1. Zr segregated to the coincidence interface between Cu(001) and TiN(001), interfacial solute density of one atom per 0.83 nm², 13:9 surface cells in coincidence at 33.7°, TiN side strained by 1.5% and 1.5%: PBEsol (remark: not checked against measurements; an idealized interface, with no sites tried inside the TiN) segregation energy at the most stable site, relative to a substitutional site in bulk Cu (negative = favorable segregation) -1.42 eV
2. α-Ga₂O₃ (R-3c) with Al at 3.12% of the Ga positions and a dopant density of 1.3 × 10²¹ /cm³, neutral dopants arranged periodically, fixed undoped r2SCAN cell, without spin-orbit interaction: LAK on r2SCAN geometries (remark: not checked against measurements) shift of the valence band maximum on doping, referenced to the host atomic cores 0.009 eV, unfolded weight at the valence band edge E_v 98 %, Al character of the VBM 0.1 %, ΔE_CBM (doped minus undoped, host cores aligned) 0.036 eV, retained spectral weight at the conduction band minimum (CBM) 100 %, Al-projected weight of the conduction-band edge 0.7 %
3. carbon substituting for oxygen near the interface of amorphous HfO₂ on amorphous InGaZnO₄, distance from interface 1 into the amorphous InGaZnO₄: 3.1 Å: HISS (remark: one site in one model; one charge is only metastable; the glass itself may hold the carrier; includes a wider rearrangement of the stack; an unsure charge correction; its depth differs with its charge; the same calculation in HSE06 missed its lab check) trap energy E_T − E_V for the +6/+4 transition, with respect to the a-InGaZnO₄ valence band 3.82 eV, trap energy E_T − E_V for the +6/+2 transition, with respect to the a-InGaZnO₄ valence band 3.66 eV
4. amorphous SiO₂ surface with 4.1 OH groups per nm², band of the Si-O stretch of OH bonded to Si (mixed with the motion of the slab's own bonds; 4 modes per cell) at the reacting site before the step O-H* + SiMe3(NC4H8) → O-SiMe2(NC4H8)* + CH4, computational cell 1.5 nm² in area: PBEsol (remark: such values missed their lab check in r2SCAN+rVV10; one small patch, and a learned potential made the glass) intensity-weighted ⟨ν̃_harm⟩ 960 cm⁻¹
5. Si₂₈B₆P₄O₇₅ glass (a borophosphosilicate with Si, B and P in the atomic proportions 14:3:2), reaction P=O + H2 → P(H)-OH of one molecule with one P=O bond, lowest obtained in a survey of bonds of the same type: rev-vdW-DF2 on r2SCAN+rVV10 geometries (remark: the same calculation in r2SCAN+rVV10 missed its lab check on reaction energies; the glass is a bond-switching model) energy change on reaction, starting from the free gas and the gas-free glass (negative when favoured) 0.32 eV
6. 2H-CdSe (P6₃mc) doped with I at 6.25% of the Se sites (1.1×10²¹ I per cm³), neutral dopants in a periodic supercell, lattice constants fixed at the undoped r2SCAN+rVV10 values, without SOC: HSE06 on r2SCAN geometries (remark: not checked against measurements) n/N_D 1, computed forbidden energy gap of the dopant-free host 1.565 eV
7. amorphous Ga-Zn oxide (Ga:Zn = 1:5), O atom (neighbours Zn at 1.95 Å (which has 3 O), Zn at 1.97 Å (4 O), Zn at 2.05 Å (4 O), Zn at 2.10 Å (4 O); 2.95 Å from the defect) at an O vacancy holding one H (charge +1; as H on metal; the missing O was bonded to 2 Ga and 1 Zn; nearest metals Ga at 1.9 Å, Ga at 2.0 Å, Zn at 2.6 Å, Zn at 3.0 Å and Zn at 3.4 Å): r²SCAN (remark: not checked against measurements; a learned potential made the glass; without the cell's charged background, about 0.2 eV higher per unit of positive charge; with the core hole its sign may differ) initial-state O 1s core-level shift (CLS) from the mean O binding energy in the defect-free film 0.45 eV, initial-state O 1s core-level binding energy shift relative to the same atom in the defect-free structure 0.48 eV
8. clean Al(111) surface, Cl atom (bonded to Al of the surface) of reacted SiHCl3 (split into Cl2HSi (on Al) and Cl (on Al)), surface coverage 0.91 nm⁻²: r2SCAN ΔSCF on r2SCAN+rVV10 geometries (remark: its lab check passed, but had no case like this; other products may be lower) Cl 2p3/2 BE (vs. E_F, one-point calibration to experiment) 198.15 eV
9. amorphous In-Ga-Zn oxide (In:Ga:Zn = 2:1:2), O atom (neighbours Zn at 1.86 Å (which has 4 O), Zn at 1.95 Å (4 O), In at 2.02 Å (5 O); 2.81 Å from the defect) at an O vacancy holding one H (charge -1; as H on metal; the missing O was bonded to 1 Ga and 3 Zn; nearest metals Zn at 1.7 Å, Ga at 2.1 Å, Zn at 2.5 Å, Zn at 2.8 Å and In at 2.8 Å): r2SCAN ΔSCF (remark: not checked against measurements; a learned potential made the glass; it may ionize in a larger cell; metals trap two of the electrons, and in HSE06 such forms are almost never as stable as charge +1; without the cell's charged background, about 0.2 eV higher per unit of positive charge) O 1s XPS binding energy shift vs. the mean over O atoms in the defect-free film -0.23 eV
10. underdense amorphous InGaZnO₄ of density 5.53 g/cm³, O atom (neighbours Ga at 1.87 Å (which has 4 O), In at 2.02 Å (5 O), In at 2.14 Å (5 O)), defect-free quenched model 5 in its rearranged, lower-energy state, convolved with a 1 eV broadening function, energy axis calibrated on the observed ZnO peak: r2SCAN with half a core hole (remark: not checked against measurements; a learned potential made the glass) O K-edge σ_abs at peak 1 of 4 0.86 Mb, O K-edge absorption cross section at the 2nd of 4 peaks 0.88 Mb, σ_abs at the 3rd of 4 O K-edge peaks 0.99 Mb, O K-edge absorption cross section at the 4th of 4 peaks 0.46 Mb
11. monoclinic HfO₂ (P2₁/c), fluorine–lanthanum complex (Fᵢ–La_Hf), net charge -2 e: r²SCAN (remark: such values missed their lab check) initial-state ΔBE(O 1s) vs. defect-free crystal (single atom at r = 2.0 Å from defect center) -1.05 eV, initial-state ΔBE(O 1s) vs. defect-free crystal (single atom at r = 2.1 Å from defect center) -0.83 eV, initial-state O 1s ΔBE referenced to the defect-free host (1 atom, distance to defect center 2.7 Å, algebraic minimum over 2 nonequivalent sites at that distance) -0.63 eV, initial-state O 1s core-level binding energy shift relative to the pristine crystal for an atom 2.7 Å from the defect center (higher value of 2 inequivalent site types at that distance) -0.52 eV, initial-state O 1s ΔBE referenced to the defect-free host (1 atom, distance to defect center 2.9 Å, algebraic minimum over 2 nonequivalent sites at that distance) -0.52 eV, initial-state O 1s core-level binding energy shift relative to the pristine crystal for an atom 2.9 Å from the defect center (higher value of 2 inequivalent site types at that distance) -0.25 eV
12. clean alpha-Al₂O₃ (11̄02), ordered monolayer of the sulfonic acid C10H5F17O3S (R-SO3H → RSO3* + H*, R = 1H,1H,2H,2H-perfluorodecyl, H* on a surface anion), 2.74 molecules/nm², 2 per cell: optB88-vdW on rev-vdW-DF2 geometries (remark: this kind of calculation missed its lab check; such changes were mostly too negative) WF shift vs. uncoated substrate (flat-band vacuum-level step) 0.19 eV
13. the aqueous cleavage of the Si-N bond of SiF3-N(SiH3)2 (a cluster model of silicon nitride) by NH2O⁻, 3 further explicit waters, etchant at 1 mol/L, associative path: ωB97M-V/SMD//B3LYP-D4 (remark: this method missed its lab check; the change with temperature is unreliable; ωB97M-V's Si-N barriers are far below those from measured etch rates) ΔG‡ at 80 °C (maximum rise in G from the reactants or any prior minimum) 42.6 kJ/mol, common logarithm of the transition-state theory (TST) rate per bond per second in 1 molar etchant at 80 °C 6.6
14. SiC (F4̄3m), interstitial H at the core of the 90° Shockley partial dislocation with Si core atoms, Burgers vector 1/6⟨112⟩, line along ⟨110⟩, glide plane (111), core structure: glide set, with the double-period reconstruction, one defect per 12.3 Å of line: r²SCAN (remark: this method missed its lab check in Si) binding energy to the dislocation (positive = attractive) at a Fermi level 0.52 eV above the VBM 1.47 eV, binding energy to the dislocation (positive = attractive) at a Fermi level 1.72 eV above the VBM 0.74 eV
15. clean Mo(110) surface, C atom (bonded to 3 H and C; one of 2 alike) of intact adsorbed iPrOH, surface coverage 0.89 nm⁻²: r2SCAN ΔSCF on r2SCAN+rVV10 geometries (remark: not checked against measurements; the hole is probably overscreened in this small cell) core-level C 1s binding-energy shift (relative to C bonded to 3 H and C in gaseous iPrOH, a mean over 2 such atoms, after adding the adsorbate-free surface's work function) -0.45 eV, final-state (screening) part of the C 1s shift (relative to C bonded to 3 H and C in gaseous iPrOH, a mean over 2 such atoms, after adding the adsorbate-free surface's work function) -1.95 eV
16. InP, sulfur–carbon complex (S_P–C_P), charge 0, atom: In with 1 C at 2.21 Å, 2 P at 2.58 Å and 1 S at 2.75 Å, 2.2 Å from the defect: PBEsol ΔSCF on r2SCAN geometries (remark: such values missed their lab check, which had only other elements; one k-point can split like atoms by about 0.3 eV) In 3d core-level shift relative to the perfect crystal 0.07 eV